Simulation summary

| formula | symmetry | system | functional | remark | result |
|---|---|---|---|---|---|
| WCo2Ni | I4/mmm, tetragonal | (100) face, thickness t = 5.4 Å | HSE | - | density of states within about 0.2 eV of the Fermi energy 0.841 states/eV per atom |
| Sc2AsS | R-3m, rhombohedral | (10-10) face, thickness t = 10.8 Å | GGA-PBEsol | - | density of states within about 0.2 eV of the Fermi energy 0.574 states/eV per atom |
| W2Mo5 | I4/mmm | (001) surface, 11.0 Å film | GGA-PBEsol | doubtful | density of states within about 0.2 eV of the Fermi energy 0.844 states/eV per atom |
| HfNb2VC4 | I4/mmm, tetragonal | (100) face, thickness t = 6.6 Å | r2SCAN+SOC | - | density of states within about 0.2 eV of the Fermi energy 0.383 states/eV per atom |
| Ba3LaO4 | I4/mmm, tetragonal | (100) face, thickness t = 10.7 Å | HSE | - | density of states within about 0.2 eV of the Fermi energy 0.354 states/eV per atom |
| PdNiSn | P21/m, monoclinic | (100) face, thickness t = 7.7 Å | GGA-PBEsol | - | density of states within about 0.2 eV of the Fermi energy 0.644 states/eV per atom |
| MgRuIn2 | Cmcm, orthorhombic | (110) face, thickness t = 9.7 Å | r²SCAN | - | density of states within about 0.2 eV of the Fermi energy 0.610 states/eV per atom |
| MnNi3Ga2 | P-3m1, trigonal | (10-10) face, thickness t = 3.5 Å | DFT-LDA | - | density of states within about 0.2 eV of the Fermi energy 0.655 states/eV per atom; spin polarisation near the Fermi level -39.36 %; highest spin moment of any atom 3.796 μB |
| MgZr2Au3 | - | film with its surfaces parallel to the (101) planes, approximately 12 Å in thickness, {301}-oriented in the parent tetragonal frame, mercury in place of the outermost gold | r²SCAN | - | density of states within about 0.2 eV of the Fermi energy 0.770 states/eV per atom |
| Pd7Ni5 | - | film with its surfaces parallel to the (100) planes, ~11 Å thick | DFT-LDA | - | density of states within about 0.2 eV of the Fermi energy 1.722 states/eV per atom; spin polarisation near the Fermi level -69.56 %; highest spin moment of any atom 0.856 μB |
| CrNi4 | I4/m, tetragonal | (001) face, thickness t = 6.9 Å | GGA-PBEsol | - | density of states within about 0.2 eV of the Fermi energy 1.670 states/eV per atom; spin polarisation near the Fermi level 12.78 %; highest spin moment of any atom 2.749 μB |
| PdAuIn4 | P4/mmm | (101) surface, 7.4 Å film | HISS | - | density of states within about 0.2 eV of the Fermi energy 0.327 states/eV per atom |
| MoSi2-type Au2Al | I4/mmm, tetragonal | (101) face, thickness t = 12.4 Å | HISS | - | density of states within about 0.2 eV of the Fermi energy 0.187 states/eV per atom |
| LaSc5Zn4 | P4/mmm, tetragonal | - | GGA-PBEsol | - | density of states within about 0.2 eV of the Fermi energy 1.065 states/eV per atom; isotropic shear modulus μ (Hill approximation) 38.63 GPa; Hill Young's modulus E_H 96.65 GPa; C11 104.5 GPa; C12 47.45 GPa; C13 50.07 GPa |
| Ta4NbC4 | I4/m, tetragonal | (001) face, thickness t = 8.9 Å | DFT-LDA | doubtful | density of states within about 0.2 eV of the Fermi energy 0.433 states/eV per atom |
| Ti3RhPt2 | - | film with its surfaces parallel to the (110) planes, ~8 Å thick ({110} of the parent tetragonal lattice) | HSE | - | density of states within about 0.2 eV of the Fermi energy 0.796 states/eV per atom |
| Sc2N | - | film with its surfaces parallel to the (001) planes, approximately 7 Å thick, with Ga on the outermost Sc sites | GGA-PBEsol | - | density of states within about 0.2 eV of the Fermi energy 0.373 states/eV per atom |
| PtIn5 | I4/mcm, tetragonal | (100) face, thickness t = 10.5 Å | HISS | - | density of states within about 0.2 eV of the Fermi energy 0.366 states/eV per atom |
| BaAgZn2 | R3m, rhombohedral | - | MGGAC | - | density of states within about 0.2 eV of the Fermi energy 0.578 states/eV per atom; average Fermi velocity 5.517 10⁵ m/s |
| PtAg8 | I4/mmm | (001) surface, 8.0 Å film | HISS | doubtful | density of states within about 0.2 eV of the Fermi energy 0.247 states/eV per atom |
| CaMg5Sn6 | - | film with its surfaces parallel to the (010) planes, approximately 14 Å in thickness, {110}-oriented in the parent tetragonal frame, zinc in place of the outermost magnesium | HSE03 | doubtful | density of states within about 0.2 eV of the Fermi energy 0.351 states/eV per atom |
| ZrTiAs | - | film with its surfaces parallel to the (100) planes, ~8 Å thick | GGA-PBEsol | - | density of states within about 0.2 eV of the Fermi energy 1.065 states/eV per atom |
| Ru4AuAl5 | P4/mmm | (101) surface, 8.9 Å film | r2SCAN+rVV10 | - | density of states within about 0.2 eV of the Fermi energy 0.541 states/eV per atom |
| MgAuIn | - | film with its surfaces parallel to the (110) planes, approximately 9 Å thick, with Ag on the outermost Au sites | HSE | - | density of states within about 0.2 eV of the Fermi energy 0.345 states/eV per atom |
| VSCl | C2/m, monoclinic | 2D form, 1-layer slab | rVV10 | - | density of states within about 0.2 eV of the Fermi energy 0.461 states/eV per atom; spin polarisation near the Fermi level -45.35 %; highest spin moment of any atom 0.460 μB |
| Fe5O8 | C2/m, monoclinic | (100) face, thickness t = 4.8 Å | GGA-PBEsol | - | density of states within about 0.2 eV of the Fermi energy 0.652 states/eV per atom; spin polarisation near the Fermi level -44.35 %; highest spin moment of any atom 2.599 μB |
| NbAu4 | I4/m, tetragonal | (100) face, thickness t = 9.6 Å | r2SCAN+D3(BJ)+SOC | - | density of states within about 0.2 eV of the Fermi energy 0.613 states/eV per atom |
| HfZr3Sb2P2 | P3m1 | - | r²SCAN | - | density of states within about 0.2 eV of the Fermi energy 0.242 states/eV per atom; isotropic shear modulus μ (Hill approximation) 72.83 GPa; Hill Young's modulus E_H 182.3 GPa; C11 185.9 GPa; C12 77.05 GPa; C13 92.18 GPa |
| TaRuRhGe | I-4m2, tetragonal | (100) face, thickness t = 4.0 Å | r²SCAN | - | density of states within about 0.2 eV of the Fermi energy 0.577 states/eV per atom |
| Pt2NiCu9 | P-3m1, trigonal | (0001) face, thickness t = 18.8 Å | EV93 | - | density of states within about 0.2 eV of the Fermi energy 0.459 states/eV per atom |
| Au5Ag6Sn | Immm, orthorhombic | (001) face, thickness t = 18.4 Å | r2SCAN+SOC | doubtful | density of states within about 0.2 eV of the Fermi energy 0.298 states/eV per atom |
| Ir2CoNi | - | film with its surfaces parallel to the (100) planes, approximately 7 Å thick, with Fe on the outermost Co sites | r²SCAN | doubtful | density of states within about 0.2 eV of the Fermi energy 1.011 states/eV per atom; spin polarisation near the Fermi level -23.57 % |